{"compound": "gold dialuminide (AuAl2)", "space_group": "Fm-3m", "system": "vacancy-mediated migration of Li, on the Al sublattice, in a pair with one Al vacancy", "method": "DFT (r2SCAN)", "remark": "not checked against measurements", "Eb(solute–vacancy), with Eb > 0 for attraction [eV]": 0.15}
{"compound": "molybdenum monocarbide (MoC)", "space_group": "P-6m2", "system": "vacancy-mediated migration of Pd, on the Mo sublattice, in a pair with one Mo vacancy", "method": "optB86b-vdW on r2SCAN geometries", "remark": "not checked against measurements", "Eb(solute–vacancy), with Eb > 0 for attraction [eV]": 0.72}
{"compound": "platinum dialuminide (PtAl2)", "space_group": "Fm-3m", "system": "vacancy-mediated migration of Mo, on the Al sublattice, in a pair with one Al vacancy", "method": "RPBE on r2SCAN geometries", "remark": "not checked against measurements", "Eb(solute–vacancy), with Eb > 0 for attraction [eV]": 0.22}
{"compound": "iridium(IV) oxide (IrO2)", "space_group": "P42/mnm", "system": "vacancy-mediated migration of Au, on the Ir sublattice, in a pair with one Ir vacancy", "method": "DFT (r2SCAN)", "remark": "not checked against measurements; a structure wasn't relaxed in its final electronic state", "Eb(solute–vacancy), with Eb > 0 for attraction [eV]": 0.18}
{"compound": "tungsten silicide (WSi2)", "space_group": "I4/mmm", "system": "vacancy-mediated migration of Ir, on the W sublattice, in a pair with one W vacancy", "method": "DFT (r2SCAN)", "remark": "not checked against measurements; may not be converged with the cell's size", "Eb(solute–vacancy), with Eb > 0 for attraction [eV]": 0.26}
{"compound": "RuSi", "space_group": "Pm-3m", "system": "Re migration by the vacancy mechanism, on Ru's site, paired with a vacancy of Ru", "method": "RPBE on r2SCAN geometries", "remark": "not checked against measurements", "Eb(solute–vacancy), with Eb > 0 for attraction [eV]": -0.12}
{"compound": "tantalum heminitride (Ta2N)", "space_group": "P-31m", "system": "vacancy-mediated migration of K, on the Ta sublattice, in a pair with one Ta vacancy", "method": "optB86b-vdW on r2SCAN geometries", "remark": "not checked against measurements", "Eb(solute–vacancy), with Eb > 0 for attraction [eV]": 1.47}
{"compound": "tungsten monocarbide (WC)", "space_group": "P-6m2", "system": "vacancy-mediated migration of Bi, on the W sublattice, in a pair with one W vacancy", "method": "optB86b-vdW on r2SCAN geometries", "remark": "not checked against measurements", "Eb(solute–vacancy), with Eb > 0 for attraction [eV]": 1.46}
{"compound": "tantalum(III) nitride (TaN)", "space_group": "P-6m2", "system": "vacancy-mediated migration of Pt, on the N sublattice, in a pair with one N vacancy", "method": "optB86b-vdW on r2SCAN geometries", "remark": "not checked against measurements; the host rearranges differently round the pair and the lone vacancy", "Eb(solute–vacancy), with Eb > 0 for attraction [eV]": 1.08}
{"compound": "titanium(IV) carbide (TiC)", "space_group": "Fm-3m", "system": "vacancy-mediated migration of Ir, on the C sublattice, in a pair with one C vacancy", "method": "PBEsol on r2SCAN geometries", "remark": "not checked against measurements", "Eb(solute–vacancy), with Eb > 0 for attraction [eV]": 0.53}
{"compound": "NiAl", "space_group": "Pm-3m", "system": "Sb migration by the vacancy mechanism, on Al's site, paired with a vacancy of Al", "method": "DFT (r2SCAN)", "remark": "not checked against measurements; in the lowest pair an atom of Ni has filled the Al vacancy and left its own site empty", "Eb(solute–vacancy), with Eb > 0 for attraction [eV]": 0.71}
{"compound": "trimolybdenum silicide (Mo3Si)", "space_group": "Pm-3n", "system": "vacancy-mediated migration of Zn, on the Mo sublattice, in a pair with one Mo vacancy", "method": "PBEsol on r2SCAN geometries", "remark": "not checked against measurements", "Eb(solute–vacancy), with Eb > 0 for attraction [eV]": 0.68}
{"compound": "rhodium monosilicide (RhSi)", "space_group": "Pnma", "system": "vacancy-mediated migration of Sb, replacing silicon, paired with a silicon vacancy, b the shortest and c the longest axis", "method": "optB86b-vdW on r2SCAN geometries", "remark": "not checked against measurements", "Eb(solute–vacancy), with Eb > 0 for attraction [eV]": 0.38}
{"compound": "Ti2CN", "space_group": "I41/amd", "system": "vacancy-mediated migration of vanadium, alloy with ordered site occupancy, diffusing atom at a Ti lattice site, forming a pair with a missing Ti atom", "method": "PBEsol on r2SCAN geometries", "remark": "not checked against measurements", "Eb(solute–vacancy), with Eb > 0 for attraction [eV]": 0.18}
{"compound": "TiRu", "space_group": "Pm-3m", "system": "vacancy-mediated migration of Os, on the Ti sublattice, in a pair with one Ti vacancy", "method": "DFT (r2SCAN)", "remark": "not checked against measurements; may not be converged with the cell's size", "Eb(solute–vacancy), with Eb > 0 for attraction [eV]": 0.32}
{"compound": "molybdenum monophosphide (MoP)", "space_group": "P-6m2", "system": "vacancy-mediated migration of Be, on the P sublattice, in a pair with one P vacancy", "method": "DFT (r2SCAN)", "remark": "not checked against measurements", "Eb(solute–vacancy), with Eb > 0 for attraction [eV]": -0.08}